1. substrate-free Hf0.5Zr0.5O2 film 12 cation layers thick, cut parallel to the (110) plane of the tetragonal P42/nmc crystal, Miller indices referred to a 3.6 × 3.6 × 5.2 Å cell, alternating Hf and Zr planes, clean surface: LDA on r²SCAN+rVV10 geometries (remark: not checked against measurements) E(parent bulk) − E(monoclinic P21/c bulk) 84.7 meV per cation
2. rearranged form of amorphous Si3N4 with F and NH, 1.16 nm² slab cell: r²SCAN+rVV10 (remark: one patch of a glass that a learned potential made) highest occupied state of the slab's upper half relative to the vacuum level -6.61 eV, lowest empty level of the top half of the slab, measured from vacuum -2.17 eV
3. a-InGaZnO4 model prepared by cooling at 3 K/ps, O atom (bonded to 2 In and 1 Ga at 1.88 to 2.20 Å), defect-free, melt-quenched sample 4: r²SCAN with semicore states (remark: such values missed their lab check; a learned potential made the glass) nuclear quadrupole coupling constant C_Q of ¹⁷O 5.53 MHz
4. the reaction Al(CH3)3* → Al(CH3)2* + CH3* on Al/Co-terminated CoAl(110): harmonic transition-state theory on optB88-vdW//rev-vdW-DF2 (remark: the same calculation in rev-vdW-DF2 missed its lab check on barriers; it probably has a faster way to split; DFT didn't follow the whole path) log10 of the forward rate constant in s⁻¹ at 200 °C 11.6, log10 of the forward rate constant in s⁻¹ at 300 °C 11.7, log10 of the forward rate constant in s⁻¹ at 400 °C 11.8, log10 of the reverse reaction rate per site in s⁻¹ at unit coverages and 300 °C 4.9, log10 of the reactive sticking probability at 300 °C 0.0
5. TiO2 in the rutile structure with Al on 1 of the Ti sites and F on 1 of the O sites in 8 formula units, most stable candidate in the search, (101) layer of P1 symmetry locked in plane to the MoO2 lattice: DFT (LDA) (remark: not checked against measurements; for one orientation of the dopants) strain energy relative to the unstrained cell 118.0 meV per formula unit, mean biaxial stress (negative if compressive) 12.2 GPa, in-plane strain imposed via the basal lattice parameter (positive = tensile) 6.11 %, in-plane strain ε_∥ applied via c (> 0 for tension) -5.37 %
6. single F atom inserted into amorphous WSi2, in one cell, at the highest saddle of the easiest endless path, with nearby atoms Si 1.70, W 2.15, Si 2.49 Å away, without zero-point energy: PBEsol on rescaled r²SCAN geometries (remark: not checked against measurements; a most stable site has a host atom moved to another place, and a lower one may have been missed; an unconverged hop may be higher; for H in metallic glasses such barriers are mostly above the measured ones; a learned potential made the glass) diffusion activation energy 2.33 eV
7. p(2×2)-O/Ir(111) (0.25 ML, fcc hollow), C atom (in C5H5Ru; bonded to H, 2 C and Ru; one of 5 alike) of the adsorbed product of the step RuCp2 → Ru(C5H5)* + C5H5*, at a coverage of 0.98/nm²: RPBE ΔSCF on r²SCAN+rVV10 geometries (remark: its lab check passed, but had no case like this; the product may have lower forms) C 1s core-electron binding energy (CEBE) from E_F on a scale anchored to one measured line 284.41 eV
8. *CH2C → *CHC + *H on t-MoSi2(112) (tetragonal phase, Si-terminated): RPBE//rev-vdW-DF2 (remark: not checked against measurements; the surface itself rearranges) ΔE of reaction with adsorbates at infinite separation -0.11 eV
9. amorphous form of Ga2O3, O atom (bonded to 3 Ga at 1.87 to 1.96 Å), defect-free, melt-quenched sample 2: r²SCAN with semicore states (remark: such values missed their lab check; a learned potential made the glass) nuclear quadrupole coupling constant C_Q of ¹⁷O 5.57 MHz
10. densified SiO2 glass, one N2 molecule, at rest in the deepest energy well of a single cell, centered 2.47 Å from the closest atom of the undisturbed matrix, with a closest contact of 2.67 Å between N and O: r²SCAN+rVV10 (remark: the glass is a bond-switching model) harmonic wavenumber ν̃ of the highest-frequency guest mode in a rigid glass matrix 2490 1/cm, harmonic wavenumber ν̃ of the 2nd highest guest mode in a rigid glass matrix 230 1/cm, rigid-host harmonic frequency ω of guest mode 3 (in descending order of frequency) 220 1/cm, 4th highest harmonic frequency of the guest (host atoms fixed) 170 1/cm, 5th highest harmonic frequency of the guest (host atoms fixed) 110 1/cm, 6th highest harmonic frequency of the guest (host atoms fixed) 70 1/cm
11. polycrystalline hcp Ru interconnect line with a 2 nm nonconducting liner, 2:1 depth:width trench, 295 K, diffuse surface scattering, grain length = wire width: LAK + a Boltzmann-Landauer line model (remark: not checked against measurements; some of the line model's inputs missed their lab checks; the functionals differ widely on the bulk resistivity; the grain boundaries' resistance may not be converged) line resistance per unit length at 10 nm trench width 2410 Ω/μm, line resistance per unit length at 15 nm trench width 586 Ω/μm, line resistance per unit length at 20 nm trench width 247 Ω/μm, line resistance per unit length at 50 nm trench width 23.5 Ω/μm
12. am-Al2O3 with a surface OH concentration of 7.2 per nm², Si atom (bonded to N and 3 C) of intact adsorbed SiMe3(NMe2), at a coverage of 0.90/nm²: PBEsol ΔSCF on r²SCAN+rVV10 geometries (remark: its lab check passed, but had no case like this; one small patch, and a learned potential made the glass; the surface is metastable, as it has a lower form) Si 2p3/2 BE (vs. E_vac of the adsorbate-free surface, one-point calibration to experiment) 106.25 eV
13. gaseous InH2I, name: dihydridoiodoindium: ωB97M-V//ωB97X-D3(BJ) energy change on structural relaxation of the cation after vertical ionization -0.36 eV, anion energy change on optimisation from the neutral molecule's geometry -0.65 eV
14. bare Cu(111) versus methylated amorphous SiO2 (a model of SiOCH), with 2.8 Si-CH3 and 1.4 OH per nm², initial uptake of bis(ethylcyclopentadienyl)ruthenium after the inhibitor benzotriazole (100 Pa; a layer with a one-molecule gap in each cell wherever it stays), precursor at 10 Pa: transition-state theory on rev-vdW-DF2//r²SCAN+rVV10 (no better than guessing on published processes) (remark: this method missed its lab check on sticking probabilities; first steps on ideal surfaces, not a film's selectivity; one patch of a glass that a learned potential made; the limits are for a further step that takes 1 s or no time; the slab may have a lower form; this approach missed its lab check on selectivity; uptake on Cu(111) may be too high; uptake on SiOCH may be too high) lower bound on log10 of the ratio of uptake rates, Cu(111) to SiOCH, at 150 °C -10.4, maximum log10 ratio of uptake rates, Cu(111) over SiOCH, at 150 °C (upper bound) -7.5
15. hexagonal Cu5Ca in P6/mmm, r²SCAN geometry: DFT-r2SCAN Sharvin conductance per unit area through the (0001) plane 0.927 ×10¹⁵ S/m², Sharvin conductance per unit area through the (10-10) plane 0.642 ×10¹⁵ S/m², Sharvin conductance per unit area through the (11-20) plane 0.662 ×10¹⁵ S/m², Sharvin conductance per unit area through the (10-11) plane 0.869 ×10¹⁵ S/m²
16. bcc Mo(211) with one adsorbed F atom per cell, 146 Å² surface cell: DFT-r2SCAN mean Mo-F nearest-neighbour distance for bonds between added atoms and the substrate 2.10 Å